Simulation summary

1. Mg₂ZnCdPt₂O₈ [Imm2, orthorhombic]: PBEsol volume 11.6 Å³ per atom
2. HfMo2N [P4/nmm]: WC density of states within about 0.2 eV of the Fermi level 0.488 states/eV per atom
3. Na2H2I3Br [Fmm2]: BLYP mean electronic relative permittivity 3.768, long-wavelength refractive index (mean over directions) 1.941
4. NaSnH [P2₁/m, monoclinic]: PET-MAD-S 1.6 (machine-learned potential) shear modulus (Hill average) 12.31 GPa, Young's modulus (Hill average) 30.86 GPa, Poisson's ratio (Hill average) 0.254, longitudinal speed of sound in a polycrystal 3.186 km/s, transverse speed of sound in a polycrystal 1.831 km/s, elastic Debye temperature 217.7 K